* Si2C3 in Imma: r2SCAN+D3(BJ)-ATM energy of formation 0.47 eV per atom
* RbHg2InTe4 in I222, no. 23: PET-OMAD-S+D3(BJ) (machine-learned potential) (remark: doubtful: it relaxed to a cell whose proportions differ from the given one's by over 8%) energy of formation -0.31 eV per atom
* ordered Al0.8Ga0.2Sb in I-4, no. 82: LDA energy of formation -0.15 eV per atom
* ordered AlGaSe1.5Te1.5 in P2/m, no. 10: optB88-vdW (remark: doubtful: it includes the strain energy of another functional's geometry) energy of formation -0.46 eV per atom
* GeHf4S7Se3 in P3m1, no. 156: LDA (remark: doubtful: it includes the strain energy of another functional's geometry) energy of formation -1.32 eV per atom
* CoIrPt2Cu2 in C2/m, no. 12: r²SCAN (remark: doubtful: it includes the strain energy of another functional's geometry) energy of formation -0.03 eV per atom
* ordered Hf2Te2.5S0.5 in C2/m, no. 12: BEEF-vdW (remark: doubtful: it includes the strain energy of another functional's geometry) energy of formation -0.83 eV per atom
* CdSnGePAs in P1, no. 1: r²SCAN energy of formation -0.06 eV per atom
* LaFeIrAsP in C222: r²SCAN energy of formation -0.81 eV per atom
* In2Ga2PAs3 in F-43m: r²SCAN energy of formation -0.39 eV per atom
* BaNiTe2O8 in R-3, no. 148: r²SCAN energy of formation -1.41 eV per atom
* FeCo2Rh in C2/m: PET-OMat-S (machine-learned potential) energy of formation 0.05 eV per atom
* Sn3ZnS4 in Pm-3m, no. 221: PET-OMat-S (machine-learned potential) energy of formation -0.36 eV per atom
* K2ZrTaC6 in Fm-3m, no. 225: RPA@r2SCAN energy of formation 1.47 eV per atom
* Ti3NbAl2N2 in P3m1, no. 156: AM05 (remark: doubtful: it includes the strain energy of another functional's geometry) energy of formation -1.26 eV per atom
* La3SO3 in R-3, no. 148: SevenNet-l3i5 (machine-learned potential) energy of formation -3.08 eV per atom
* Sc2PtCu2 in I4/mmm, no. 139: RPA@r2SCAN energy of formation -0.67 eV per atom
* InC4Se2F2 in P-1, no. 2: r2SCAN+rVV10 (remark: doubtful: it includes the strain energy of another functional's geometry) energy of formation -0.29 eV per atom
* Pb2HgSnSe2S2 in Pm: PET-MAD-S 1.6 (machine-learned potential) energy of formation -0.48 eV per atom
* Ba2Pd2TeSeO12 in C2: LDA (remark: doubtful: it includes the strain energy of another functional's geometry) energy of formation -1.65 eV per atom
* C5H8NO3PS in P2_1/c, no. 14: r2SCAN+D4 (remark: doubtful: it includes the strain energy of another functional's geometry) energy of formation -0.61 eV per atom
* Ni2Ge3Si in Aem2: MACE-MPA-0 (machine-learned potential) energy of formation -0.19 eV per atom
* W3ZrS8 in P-6m2: BEEF-vdW energy of formation -0.92 eV per atom
* Sn2BiGaSe2S3 in Cm, no. 8: GGA-PBEsol energy of formation -0.41 eV per atom
* Ba2HfO4 in I4/mmm: GGA-PBEsol energy of formation -3.29 eV per atom
* Hf3MoCo2Ge3 in Amm2, no. 38: LDA (remark: doubtful: it includes the strain energy of another functional's geometry) energy of formation -0.68 eV per atom
* MnFe2Si in P42/mmc: PET-OMat-S (machine-learned potential) energy of formation -0.27 eV per atom
* IrAlF6 in R-3, no. 148: GGA-PBEsol energy of formation -2.35 eV per atom
* Mg2PbS3 in P-3m1, no. 164: LDA (remark: doubtful: it includes the strain energy of another functional's geometry) energy of formation -1.22 eV per atom
* In7AlSb8 in Amm2: PET-OMat-S (machine-learned potential) energy of formation -0.11 eV per atom
* Ca5Ga4Pb in P4/mmm, no. 123: GGA-PBEsol energy of formation -0.47 eV per atom
* BaHfAs2 in P6_3/mmc, no. 194: HSE06 (remark: doubtful: it includes the strain energy of another functional's geometry) energy of formation -1.25 eV per atom